Calculated properties

formula, symmetry, case, functional, remark, result, observed
(101)-oriented RhPd4Zn5 surface, "P4/mmm, #123", 5.9 Å film, PET-OMAD-S (machine-learned potential), -, γ_surf 1.85 J m-2, -
Cu4SnSiTe6, Cm, -, MACE-MPA-0 (machine-learned potential), -, B_0 46 GPa, -
β-distrontium silicate, -, -, PBEsol+D3, doubtful: it includes the strain energy of another functional's geometry, formation enthalpy -3.26 eV per atom, formation enthalpy = -2329 kJ/mol (monoclinic)
Ba2PdCuAl6, R-3m, "neutral Al-on-Cu antisite, 40-atom cell", hybrid DFT (HSE06), -, D(E) averaged from about 0.4 eV below to about 0.4 eV above E_F 0.249 states/eV per atom, -
P2WO8, -, sheet, DFT (r2SCAN), -, calculated largest energy gap near the Fermi level 1.972 eV; calculated energy separation between the highest filled and lowest empty states 1.972 eV, -
Hf5Ti2C7, P-1, "neutral Ti-on-Hf antisite (site 1 of 3), 42-atom cell", vdW-DF3-opt2, -, D(E) averaged from about 0.4 eV below to about 0.4 eV above E_F 0.159 states/eV per atom, -
YAuSi, P-62m, "(10-10) surface, 6.0 Å film", DFT (LDA), -, vacuum work function 2.99 eV, -
α-YSF, P4/nmm, "Te substituting for S, 1 in 8", hybrid DFT (HSE06), -, calculated largest energy gap near the Fermi level 1.925 eV; calculated energy separation between the highest filled and lowest empty states 1.925 eV, -